Calculated properties

Task: estimate the PBE result for Ca2 Ga2 In1 in P4/mbm.
Answer: energy of formation -0.43 eV/atom

Task: estimate the PBE result for Ce5 La2 O10 Te2 in I4/mmm.
Answer: energy of formation -3.18 eV/atom

Task: estimate the r2SCAN result for LiMgPdBi in F-43m.
Answer: energy of formation -0.47 eV/atom

Q: What does PBE give for Cs6RbS3 in R-3?
A: The energy of formation is -0.89 eV/atom.

Q: What does PBEsol give for K3ScV2O8 in P-3m1?
A: The energy of formation is -2.61 eV/atom.

Q: What does PBE give for CsRbPt in Pnma?
A: The energy of formation is 0.00 eV/atom.

Q: What does r2SCAN give for Ba1 Pb2 Rh3 in P6mm (treated as non-magnetic)?
A: The energy of formation is -0.32 eV/atom.

Q: What does r²SCAN+rVV10 give for Br4 Pd1 Tl2 in Pmma?
A: The energy of formation is -0.65 eV/atom.

Q: What does r2SCAN give for Cu4 Na7 P4 in Pm?
A: The energy of formation is -0.40 eV/atom.

Task: estimate the r2SCAN result for Cl6 Ni2 Pt1 in P-3m1.
Answer: energy of formation -0.78 eV/atom

Q: What does r2SCAN give for Bi1 Nb1 Ti2 in P4/mmm?
A: The energy of formation is -0.17 eV/atom.

Task: estimate the PBE result for Ce1 Ni11 Sb1 in Imm2.
Answer: energy of formation -0.15 eV/atom

Q: What does r²SCAN+rVV10 give for Rb3CuPb4 in Pmmn?
A: The energy of formation is -0.22 eV/atom.

Task: estimate the r2SCAN result for Co1 Ge1 W1 in Pnma.
Answer: energy of formation 0.10 eV/atom

Q: What does r²SCAN+rVV10 give for Hg1 Mg2 Po4 Zn1 in I-42m?
A: The energy of formation is -0.42 eV/atom.

Q: What does r2SCAN give for manganese phosphorus trisulfide in C2/m?
A: The energy of formation is -0.67 eV/atom.